Simulation summary

| Compound | Case | Theory | Remark | Out-of-plane polarization in the film's middle as a share of the bulk's [%] |
|---|---|---|---|---|
| shorted capacitor of wurtzite Al0.67Sc0.33N (0001) on Al(111) and under Ru(0001) | 8 cation planes thick, ordered alloy with zigzag chains of the rarer cation, fcc Al and hcp Ru strained to fit the film, abrupt single-domain model, polarized away from the top interface | r2SCAN+rVV10 | not checked against measurements | 98 |
| shorted metal/Al<sub>0.75</sub>Y<sub>0.25</sub>N/metal structure ((0001)-oriented wurtzite film, Hf(0001) electrodes) | single-domain film of 8 cation layers, zigzag-chain ordering of the minority cation, hcp Hf coherently strained to the film | r2SCAN+rVV10 | not checked against measurements; the electrode is strained by up to 5.0%; an interface reacted | 102 |
| short-circuited TaN(111)/Hf<sub>0.5</sub>Zr<sub>0.5</sub>O<sub>2</sub>(001)/TaN(111) capacitor with a polar Pca2_1 film and Ta-terminated electrodes | 8 cation planes across the film, ordered alloy, misfit taken up by straining the rock-salt TaN, abrupt single-domain approximation, P measured from cubic fluorite, 1/2 N inserted per terminal cation at the top interface, upward polarization | r2SCAN+rVV10 | not checked against measurements; an electrode reconstructed; the film became distorted at an interface | 100 |
| MFM capacitor at V = 0 (film: Pca21 HfO<sub>2</sub> (001), both electrodes: Mo (110)) | 8 cation planes thick, bcc Mo strained to fit the film, abrupt single-domain model, polarization counted from cubic fluorite, with 1/2 N added for each outermost cation at its top interface, polarized toward the top interface | r2SCAN+rVV10 | not checked against measurements | 99 |